First-principles data

DFT-LDA run on wurtzite AlN with Zn on 16.7% of the cation sites and Si on 16.7% of the cation sites, (0001) film at +3% biaxial strain, one quasi-random Al32Zn8Si8N48 cell, single domain (remark: the same calculation in r2SCAN+rVV10 missed its lab check) finished: out-of-plane d33,f of a substrate-clamped film = 6.43 pm/V
r²SCAN+rVV10 run on Gd-substituted polar orthorhombic HfO2 with Gd on 6.25% of cation sites and 1.56% of the O sites vacant to compensate it, Hf30Gd2O63 SQS (one configuration), (001) film, in-plane strain +2% biaxial, single domain, long axis labelled 1, polarization axis labelled 3 with its sense taken from the fluorite parent (remark: not checked against measurements) finished: out-of-plane d33,f of a substrate-clamped film = -5.88 pm/V
r²SCAN+rVV10 run on Ga-substituted polar orthorhombic ZrO2 with Ga on 6.25% of cation sites and 1.56% of the O sites vacant to compensate it, Zr30Ga2O63 SQS (one configuration), (001) film, in-plane strain +2% biaxial, single domain, long axis labelled 1, polarization axis labelled 3 with its sense taken from the fluorite parent (remark: not checked against measurements) finished: out-of-plane d33,f of a substrate-clamped film = -5.24 pm/V
DFT-LDA run on polar orthorhombic Hf0.5Zr0.5O2 containing Si on 6.25% of cation sites and uncompensated V_O on 1.56% of O sites, unstressed, one Hf15Zr15Si2O63 special quasi-random structure, single-domain, long axis labelled 1, positive 3 along the polarization relative to the fluorite parent phase (remark: not checked against measurements) finished: effective piezoelectric coefficient d33,f of a clamped film along c = -4.25 pm/V